{"compound": "bare Mo(110)", "system": "reaction EtOH → C2H5O* + H* (by C-H scission; EtOH = ethanol), 1.12 nm² cell", "method": "r²SCAN+rVV10", "Bader net atomic charge of the reacting Mo at the saddle point [e]": 0.20, "Bader net atomic charge of the reacting C at the saddle point [e]": 0.23, "Bader net atomic charge of the reacting H at the saddle point [e]": -0.19}